{"compound": "ZnCd₂Mg₃S₆", "space_group": "P3m1", "method": "PET-OMat-S+D3(BJ) (machine-learned potential)", "incompressibility [GPa]": 61}